Simulation summary

Task: estimate the DD-PBE0 on HSE06 geometries result for the In(Hf)-N(O) complex in monoclinic hafnium(IV) oxide (P21/c, #14) (charge +1, spin 1/2, on the O site with 3 Hf at a mean 2.08 Å, about C1 symmetry, nucleus: O with 3 Hf at 2.05 to 2.11 Å, 2.7 Å from the atom with the most spin).
Answer: isotropic ¹⁷O hyperfine coupling a -9.17 MHz, axial ¹⁷O hyperfine coupling b (A∥ = a + 2b) -5.05 MHz, quadrupole coupling eQVzz/h of ¹⁷O -0.94 MHz and net spin on the atom (in its Voronoi cell) 0.028 electrons